## hexagonal Ti4InSiC2 in P-6m2, substitutional Ge on the C site (Ge_{C}), 1/8 substitution
DFT-PBEsol results
density of states within about 0.4 eV of the Fermi level: 0.421 states/eV per atom

## triclinic intermetallic SrMg2Sn4 in P-1, substitutional Ge on the Sn site (Ge_{Sn}) (site 4 of 4), 1/16 substitution
DFT-r2SCAN results
lattice constant a: 6.463 Å
lattice constant b: 6.927 Å
lattice constant c: 9.053 Å
mean distance from the doped site to its 12 nearest neighbours: 3.289 Å
change in volume per atom: -1.317 %